Simulation summary

amorphous In-Ga-O with In:Ga = 1:5, O atom (bonded to 1 In and 2 Ga; 3.46 Å from the defect) at interstitial H (charge -1; as a hydroxyl; nearest metals Ga at 2.3 Å, Ga at 2.7 Å, Ga at 2.7 Å, Ga at 2.7 Å and In at 2.8 Å) / HSE06 on r2SCAN geometries (remark: such values missed their lab check; a learned potential made the glass; metals trap two of the electrons, and in HSE06 such forms are almost never as stable as charge +1; includes a lasting rearrangement of the glass) / quadrupole coupling C_Q of ¹⁷O: 6.29 MHz
amorphous Ga-Zn-O with Ga:Zn = 1:1, O atom (bonded to 1 Ga and 2 Zn; 3.60 Å from the defect) at an O vacancy (charge +2; the missing O was bonded to 2 Ga and 1 Zn; nearest metals Ga at 3.0 Å, Zn at 3.0 Å, Ga at 3.0 Å, Ga at 3.0 Å and Ga at 3.7 Å) / LAK on r2SCAN geometries (remark: such values missed their lab check; a learned potential made the glass; includes a lasting rearrangement of the glass) / quadrupole coupling C_Q of ¹⁷O: -5.03 MHz